Task: estimate the r²SCAN result for Ta at the Σ13 (431)[-111] symmetric tilt grain boundary in bcc Mo (Mo substitutional site, 2.3 Å off the boundary plane, 1 solute/1.01 nm²) (remark: this method missed its lab check).
Answer: segregation energy from substitutional solution in bulk molybdenum (negative when the solute is bound) 0.22 eV

Task: estimate the r²SCAN result for an In atom (bonded to 6 O; to 5 O without the defect; 1.95 Å from the defect) at an O vacancy (charge +2; the missing O was bonded to 2 In and 2 Zn; nearest metals In at 2.0 Å, Zn at 2.3 Å, Zn at 2.3 Å, In at 3.0 Å and Zn at 3.4 Å) in amorphous indium gallium zinc oxide with an atomic ratio of In:Ga:Zn = 3:1:1 (remark: such values missed their lab check, which had only other elements; a learned potential made the glass; includes a lasting rearrangement of the glass).
Answer: ¹¹⁵In nuclear quadrupole coupling constant (C_Q) -287 MHz and quadrupole asymmetry parameter η 0.69

Task: estimate the PBEsol result for a single tungsten atom on the (111) face of iridium (remark: the same calculation in r2SCAN+rVV10 missed its lab check on barriers).
Answer: adatom migration barrier for hopping in the most favourable direction 0.680 eV

Task: estimate the r²SCAN result for an O atom (bonded to 2 Ga and 1 Zn at 1.81 to 1.96 Å) (the higher in coupling of 2 such) in low-density amorphous InGaZnO4 (4.75 g/cm³) (no defects, quench #5) (remark: such values missed their lab check; a learned potential made the glass).
Answer: ¹⁷O quadrupolar coupling constant C_Q 5.05 MHz and quadrupole asymmetry parameter η 0.63

Task: estimate the transition-state theory on HSE06-D3(BJ)//r²SCAN+rVV10 result for the reaction O-H* + Ru(EtCp)(NC4H4) → O-Ru(EtCp)* + pyrrole (Ru(EtCp)(NC4H4) = (ethylcyclopentadienyl)(pyrrolyl)ruthenium) at a full inhibitor layer of bis(dimethylamino)dimethylsilane (bound by SiMe2(NMe2)2 + H* → SiC4H12N* + C2H7N; 2.1 per nm²) on amorphous SiO2 with 4.1×10¹⁴ OH/cm² (surface cell area 1.45 nm², p = 10 Pa) (remark: not checked against measurements; no saddle was found; one patch of a glass that a learned potential made; the products lie above the transition state; the slab has a lower form; with estimated vibrations).
Answer: log10 of the net rate per site in s⁻¹ at 150 °C, ignoring competing reactions -11.6, log10 of the net rate per site in s⁻¹ at 250 °C, ignoring competing reactions -8.7 and log10 of the net rate per site in s⁻¹ at 350 °C, ignoring competing reactions -6.9

Task: estimate the scalar-relativistic r²SCAN result for the isolated neutral Sb–Sb diatomic system (different orbitals for different spins, lowest state found).
Answer: number of excess majority-spin electrons at a distance of 0.8 Å 2, number of excess majority-spin electrons at a distance of 0.9 Å 0.00, number of excess majority-spin electrons at a distance of 1 Å 0.00, number of excess majority-spin electrons at a distance of 1.1 Å 0.00, number of excess majority-spin electrons at a distance of 1.2 Å 0.00 and number of excess majority-spin electrons at a distance of 1.3 Å 0.00

Task: estimate the PBE0-D3(BJ) on r²SCAN+rVV10 geometries result for one NH3 molecule in amorphous hydrogenated silicon carbide (a-SiC:H) containing 42 at.% hydrogen (Si40C44H60 model) (at the minimum-energy site of one simulation cell, centre 2.28 Å from the closest atom of the guest-free glass, closest contact H···H = 1.97 Å) (remark: not checked against measurements; the glass is a bond-switching model).
Answer: gas insertion energy E_ins (w.r.t. the free gas, negative for binding) -0.27 eV

Q: What does r²SCAN+rVV10 give for an isolated slab with 8 metal-atom layers built from bulk P21/c HfO2 in the (110) orientation (HF coverage of 1 per 38 Å² on each side) (remark: not checked against measurements)?
A: The E_surf (mean of both faces, relative to the crystal and free HF at 0 K) is 0.8 J/m², the relative energy (references: bulk monoclinic P21/c and free HF, 0 K) is 228.8 meV per cation and the ΔE_ads per HF vs. the bare slab (exothermic if negative) is -2.662 eV.